DFT results

When AuCr₄S₈ (space group F4̄3m) is calculated with r2SCAN, the absolute value of the spin moment μ_S at the Au site (SOC included) is 0.19 μ_B, the absolute value of the spin moment μ_S at the Cr site (SOC included) is 2.57 μ_B, the absolute value of the spin moment μ_S at the S site (SOC included) is 0.17 μ_B and the net spin magnetic moment including spin–orbit interaction is 9.61 μB per formula unit. When Ca5Pd6Sn6 (space group Im-3m) is calculated with r2SCAN, the shear modulus G is 34.7 GPa, the elastic modulus is 88.9 GPa, the Poisson ratio is 0.28, the calculated density is 6.62 g/cm3, the bulk modulus is 67.7 GPa and the universal anisotropy index A^U is 0.34. When YMg₂Pt₃ (space group P4/mmm) is calculated with r2SCAN, the imaginary dielectric function ε_2 (interband only) at 3 eV is 7.2 and the imaginary dielectric function ε_2 (interband only) at 5 eV is 6.5. When Ba₂ScO₃Br (space group P4/nmm) is calculated with r2SCAN + spin-orbit coupling, the valence-band spin-splitting energy is 0.00 meV, the spin-splitting parameter α of the valence band is 0.00 eV Å, the conduction-band spin splitting Δ_c is 0.00 meV and the spin-splitting parameter α of the conduction band is 0.00 eV Å. We ran r2SCAN + spin-orbit coupling on BiCuOSe (space group P4/nmm) and found that its r2SCAN gap with SOC is 0.21 eV. Experiment gives BiCuOSe (P4/nmm) a band gap of 0.8 eV (ZrSiCuAs type, indirect). When Sc2As (space group Pnma) is calculated with r2SCAN, the shortest Sc–As bond length is 2.73 Å. When La₂CuScS₅ (space group Cmc2₁) is calculated with r2SCAN, the absolute value of the nuclear quadrupole coupling constant of scandium is 14.9 MHz and the maximum scandium nuclear quadrupole resonance (NQR) frequency is 3.11 MHz. When Na₂PmYF₈ (space group I4̄m2) is calculated with r2SCAN, the energy separation between the two highest valence bands is 0.10 eV. When Fe₇CoN₂ (space group Fm3̄m) is calculated with r2SCAN, the wavelength of the reflectance dip is 400 nm and the reflectance at the dip is 43 %. We ran r2SCAN on BaZn₂Al₅ (space group Immm) and found that its heat of formation is -0.2 eV per atom. We ran r2SCAN on Sr4Ca3Ag (space group P4/mmm) and found that its Bader volume averaged over Sr sites is 31.1 Å³, its Bader volume averaged over Ca sites is 60.2 Å³ and its Bader volume averaged over Ag sites is 47.0 Å³. When Li₂CaMnI₆ (space group R3) is calculated with HSE06, the highest Mn on-site moment magnitude within atom-centered spheres is 4.63 μ_B.